Computed values

Task: estimate the r²SCAN molecular dynamics result for one impact of a neutral 25 eV Ar atom on H-terminated Si(111) with 5.2 H per nm² replaced by Cl (perpendicular incidence, path 1.16 Å from Cl lying 2.0 Å above the top and 1.16 Å from Si lying 0.1 Å below the top, slab temperature 0 K) (remark: one trajectory, not a mean).
Answer: maximum recoil energy of any H target atom 0.24 eV